[PW6B95-D3(BJ)//ωB97X-D3(BJ)] the gas-phase protolysis ReCl5 + N2H4 → Re(NH2NH)Cl4 + HCl (remark: the same calculation in ωB97M-V missed its lab check on transition metals' reaction enthalpies; strong spin-orbit coupling is left out): reaction enthalpy at 298 K = -71.4 kJ/mol
[PBEsol on HSE06 geometries] diamond-cubic Ge, Co_Ge, at the measured lattice, charge 0, spin 1/2, about C3v symmetry, nucleus: Ge with 1 Co at 2.35 Å and 3 Ge at 2.45 Å, 2.35 Å from the atom with the most spin (remark: another electronic state than HSE06's; may be spin-contaminated; the isotropic part lacks core polarization): isotropic ⁷³Ge hyperfine coupling a = -51.9 MHz, axial ⁷³Ge hyperfine coupling b (A∥ = a + 2b) = -2.09 MHz
[HSE06] HfO2/SiO2 on strained Si0.75Ge0.25(001) with the in-plane lattice constant of Si, Hf atom (bonded to 5 O at 1.96 to 2.18 Å; 0.7 Å into the amorphous SiO2 from the SiO2/HfO2 interface nearest the channel's upper face) in a stack (remark: one small model of the interface; the alloy is an ordered stand-in): intrinsic-atomic-orbital (IAO) charge of Hf (ground state) = 1.69 e
[r2SCAN] amorphous In-Ga-Zn oxide (In:Ga:Zn = 2:3:1), H atom (neighbours Ga at 1.68 Å (which has 4 O), In at 2.00 Å (5 O); nearest O at 2.42 and 2.44 Å) at an O vacancy with one H 5.5 Å away (charge +1; as H on metal; the missing O was bonded to 1 In and 2 Ga; the metals nearest to the vacant site are Ga at 1.8 Å, Ga at 2.1 Å, In at 2.3 Å, Ga at 2.8 Å and Ga at 3.3 Å) (remark: such values missed their lab check, which had only other elements; a learned potential made the glass): quadrupole coupling C_Q of ²H = 0.051 MHz, field-gradient asymmetry η = 0.67
[PBEsol ΔSCF on HSE06 geometries] a-SiO2/a-InGaZnO4 stack, Ga atom (bonded to 4 O at 1.81 to 1.89 Å; 2.2 Å from the defect's centre; 4.4 Å into the amorphous InGaZnO4 from the interface) at a Ga vacancy with added 2 H (charge -1; 2.4 Å into the amorphous InGaZnO4 from the interface) in a stack (remark: atoms' shifts narrowly missed their lab check; one small model of the interface; includes a wider rearrangement of the stack; atoms move off their sites): core-level Ga 2p binding-energy shift (relative to the same atom without the defect) = -0.01 eV, initial-state part of the Ga 2p shift (relative to the same atom without the defect) = -0.07 eV, final-state (screening) part of the Ga 2p shift (relative to the same atom without the defect) = 0.06 eV
[DD-PBE0 on HSE06 geometries] zinc-blende InP in F-43m, interstitial H, charge 0, spin 1/2, about C3v symmetry, nucleus: P with 4 In at 2.55 to 2.56 Å, 6.49 Å from the atom with the most spin, mean of 3 alike (remark: this charge is never the stable one; the isotropic part lacks core polarization): isotropic ³¹P hyperfine coupling a = 45.7 MHz, axial ³¹P hyperfine coupling b (A∥ = a + 2b) = 5.15 MHz
[r2SCAN ΔSCF on HSE06 geometries] (001) silicon with Hf0.5Zr0.5O2 over an interlayer of SiO2, O atom (bonded to 2 Si at 1.64 to 1.67 Å with an angle of 141°; 3.4 Å from the defect's centre; 1.0 Å into the amorphous SiO2 from the Si/SiO2 interface at the channel's upper face) at a Si dangling bond (backed by three Si) (charge 0; spin moment 1 μB; 0.6 Å into the Si from the Si/SiO2 interface at the channel's upper face) in a stack (remark: atoms' shifts narrowly missed their lab check; one small model of the interface; the mean of any spin-split line): core-level O 1s binding-energy shift (relative to the mean line inside the amorphous SiO2 on the channel's upper face without the defect) = -0.70 eV
[DD-PBE0 on HSE06 geometries] beta-Ga2O3 in C2/m, Hf on Ga's site next to interstitial O, charge 0, spin 1/2, on the Ga site with 6 O at a mean 2.00 Å, about C1 symmetry, nucleus: Ga with 6 O at 1.86 to 2.19 Å, 3.34 Å from the atom with the most spin (remark: this charge is never the stable one): quadrupole coupling eQVzz/h of ⁶⁹Ga = -25.6 MHz, net spin on the atom (in its Voronoi cell) = -0.002 electrons